First-principles data

r2SCAN+rVV10 gives a cubic GaAs(110)/cubic GaP(110) heterostructure a ΔEv (GaAs relative to GaP) of 0.52 eV.